Calculated properties

With PBE0, we obtain for the Vac_Ba[0] defect (10-fold site) in tetragonal Ba3VO5 (I4/mcm, No. 140) (36-site supercell) a calculated widest gap near the Fermi level of 2.936 eV, a calculated gap between filled and empty levels of 2.936 eV, a net spin moment of the cell of 2 μB and a largest spin moment on one atom of 0.904 μB. With HSE06 hybrid DFT, we obtain for the I_Te defect (site 3 of 4) in monoclinic HgZn2SeTe2 (Cm, No. 8) (25% I-doped) a calculated widest gap near the Fermi level of 0.299 eV and a calculated gap between filled and empty levels of 0.000 eV. Calculations on Si substituting for Ga (site 2 of 2) in Ga3Al5P8 (Amm2) (1 in 6) with HSE06 hybrid DFT yield a calculated widest gap near the Fermi level of 1.964 eV and a calculated gap between filled and empty levels of 0.000 eV. Calculations on the As_Se defect in hexagonal yttrium fluoroselenide (P-6m2, No. 187) (5.56% As-doped) with r2SCAN0 (remark: doubtful: the result may have an error that comes from the set-up or the analysis) yield a calculated widest gap near the Fermi level of 1.748 eV. Calculations on hexagonal FrScSe2 (P63/mmc, No. 194) with DFT (PBEsol) yield a calculated widest gap near the Fermi level of 1.205 eV and a calculated gap between filled and empty levels of 1.205 eV. Calculations on P substituting for Al (site 1 of 3) in Al4CO4 (Cmc21) (12.5% P) with HSEsol yield a calculated widest gap near the Fermi level of 3.871 eV and a calculated gap between filled and empty levels of 3.871 eV. With HSE06 hybrid DFT, we obtain for Lu substituting for Sc in ScAlO3 perovskite (Pnma) (12.5% Lu) a calculated widest gap near the Fermi level of 6.567 eV and a calculated gap between filled and empty levels of 6.567 eV. With HSE06 hybrid DFT, we obtain for the V_In[0] defect (site 3 of 8) in monoclinic In8PAs6Sb (Cm, No. 8) (32-site supercell) a calculated widest gap near the Fermi level of 0.305 eV and a calculated gap between filled and empty levels of 0.000 eV.